DFT results

Task: estimate the r2SCAN result for C on N's site with added H near the interface of pseudomorphic Al0.25Ga0.75N on GaN(0001) (3.6 Å into the Al0.25Ga0.75N from interface 1, the Ga face, (0001), of GaN against Al0.25Ga0.75N) (remark: one site in one model; not checked against measurements).
Answer: binding energy (positive if bound) relative to interstitial H 5.0 Å into the Al0.25Ga0.75N (Fermi level at the VBM of GaN) 0.92 eV, binding energy (positive if bound) relative to interstitial H 5.0 Å into the Al0.25Ga0.75N (Fermi level at mid-gap of GaN) 1.38 eV and binding energy (positive if bound) relative to interstitial H 5.0 Å into the Al0.25Ga0.75N (Fermi level at the CBM of GaN) 1.09 eV